Calculated properties

Compound & Space group & Case & Theory & ¹⁴N A-tensor eigenvalue of smallest magnitude [MHz] & Intermediate-magnitude principal value of the ¹⁴N hyperfine tensor [MHz] & A(¹⁴N) principal value (largest in magnitude) [MHz] & Core-polarization contribution to the ¹⁴N isotropic hyperfine coupling constant [MHz] \\
\hline
AlN & - & Al-site Hg, charge 0, spin 1/2, about C3v symmetry, nucleus: N with 4 Al at 1.89 Å, 2.86 Å from the atom with the most spin, mean of 3 alike & HSE06 & 0.80 & 0.84 & 7.16 & -1.99 \\
wurtzite GaN & P63mc & Al on Ga's site next to Li on Ga's site, charge 0, spin 1, about C1 symmetry, nucleus: N with 3 Ga at 1.89 to 1.91 Å and 1 Li at 1.92 Å, 3.4 Å from the atom with the most spin & HSE06 & 0.96 & 1.60 & 5.51 & -1.64 \\